compound; symmetry; functional; result
Cr4GaC2S; P-6m2; r²SCAN; "states at the Fermi level per eV per atom of its element (Cr 3d) 0.38; states at the Fermi level per eV per atom of its element (Ga 4s) 0.009; states at the Fermi level per eV per atom of its element (Ga 4p) 0.26; states at the Fermi level per eV per atom of its element (C 2p) 0.035; states at the Fermi level per eV per atom of its element (S 3p) 0.021"
YMgPtAu; F-43m; r²SCAN; "states at the Fermi level per eV per atom of its element (Y 4d) 0.86; states at the Fermi level per eV per atom of its element (Pt 5d) 0.21; states at the Fermi level per eV per atom of its element (Au 5d) 0.071"
ScAmSe3; Cmcm; r²SCAN; "states at the Fermi level per eV per atom of its element (Sc 3d) 0.078; states at the Fermi level per eV per atom of its element (Am 6d) 0.10; states at the Fermi level per eV per atom of its element (Am 5f) 1.81; states at the Fermi level per eV per atom of its element (Se 4p) 0.26"
La11V4O26; P-1; r²SCAN+U; "states at the Fermi level per eV per atom of its element (La 5d) 0.025; states at the Fermi level per eV per atom of its element (La 4f) 0.012; states at the Fermi level per eV per atom of its element (V 3d) 1.53; states at the Fermi level per eV per atom of its element (O 2p) 0.090"